First-principles data

## Mo(110)-(2×1)-O with O in threefold hollows at half-monolayer coverage, band of the antisymmetric Mo-O stretch of O bonded to three Mo and Si (the lower in wavenumber of 2 such; one mode per cell) at the reacting site after the step SiMe3(NMe2) → SiMe3* + NMe2*, computational cell 1.1 nm² in area
rev-vdW-DF2 results
remark: the product may have lower forms
bond length averaged over the stretching bonds: 2.244 angstrom

## Co1 Si1 (space group P213, No. 198), S_i diffusion, highest-energy TS for 3D migration, S coordination: 3 Co + 3 Si
DFT (r2SCAN) results
partial charge on sulfur from Bader analysis: -1.27 e
S Bader volume: 12.9 Å^3

## Al1 Ga3 P4 (space group P-43m, No. 215), Ba-on-Al substitution, atomically ordered alloy, each species in equilibrium with its pure elemental phase
rev-vdW-DF2 with HSE06 band edges results
remark: not converged with the cell's size; not checked against measurements
defect formation energy at mid-gap: 2.76 eV
q minimizing the formation energy E_f(q) at E_F = E_g/2 above the VBM: -1 e

## hydroxylated cubic bixbyite In2O3(111) with 3.4 bridging OH groups per nm², reaction O-H* + O-InMe(dmp)* → (O)2In(dmp)* + CH4 (later ligand exchange; following O-H* + InMe2(dmp) → O-InMe(dmp)* + CH4; the grafted In is bonded to one O and one OH of the surface; dmp = 3-dimethylaminopropyl), slab model with a 1.78 nm² lateral cell
transition-state theory on r2SCAN+rVV10 results
remark: this method missed its lab check on barriers; a lower path may exist; may be largely strain
log₁₀ of the first-order rate constant for barrier crossing at 100 °C, in s⁻¹: -9.3
log₁₀ of the first-order rate constant for barrier crossing at 200 °C, in s⁻¹: -4.4
log₁₀ of the first-order rate constant for barrier crossing at 300 °C, in s⁻¹: -1.3
log₁₀ of the first-order rate constant for barrier crossing at 400 °C, in s⁻¹: 1.0

## a-InGaZnO (In:Ga:Zn = 1:1:4), In atom (with a share of the trapped electrons; neighbours O at 2.05, 2.13, 2.18 and 2.19 Å; nearest metal Zn at 2.84 Å; 6.68 Å from the defect) at interstitial H (charge -1; as a hydroxyl; nearest metals Zn at 2.5 Å, Zn at 2.5 Å, Zn at 2.5 Å, Zn at 2.8 Å and Ga at 3.2 Å)
HSE06 ΔSCF on r2SCAN geometries results
remark: not checked against measurements; a learned potential made the glass; it may ionize in a larger cell; metals trap two of the electrons, and in HSE06 such forms are almost never as stable as charge +1; without the cell's charged background, about 0.2 eV higher per unit of positive charge
In 3d binding energy relative to the average for indium in the defect-free film: -0.52 eV

## amorphous Al2O3 with an amorphous ZrO2 overlayer, Zr atom (bonded to 5 O at 1.99 to 2.11 Å; 2.2 Å from the defect's centre; 1.0 Å into the amorphous ZrO2 from the interface) at an O vacancy (charge +1; spin moment 1 μB; 0.1 Å into the amorphous Al2O3 from the interface) in a stack
hybrid DFT (HSE06) results
remark: one small model of the interface; atoms move off their sites; the defect has rebonded away from its first site
ground-state intrinsic atomic orbital charge q_IAO of Zr: 1.61 e

## Ti in place of one N atom 4.3 Å below the TiN(100) surface, Ti relaxes off the site
rev-vdW-DF2 results
remark: run without spin, though it may be magnetic
Δz of Ti from the topmost clean-surface atoms (positive outward): -4.74 angstrom
Ti displacement from the ideal lattice site: 1.05 angstrom
r(Ti–nearest N): 2.11 angstrom
shortest distance from the Ti atom to another Ti atom: 2.14 angstrom
QTAIM charge of Ti: 0.37 e
greatest distance moved by a host atom: 0.49 angstrom

## the reaction MoCl4* + H* → MoCl3* + HCl* on Si-terminated Mo3Si(110) precovered with 14.8 H per nm², 1.35 nm² cell
optB88-vdW//rev-vdW-DF2 results
remark: the same calculation in rev-vdW-DF2 missed its lab check on clean surfaces' barriers; the layer rearranges into a higher form than its reference, and a lower one may exist; the clean surface's value is doubtful; the barrier may be too low, as DFT didn't follow the whole path; only an estimate, as no saddle converged
E_TS(covered) − E_TS(clean), both relative to the gas phase: 1.84 eV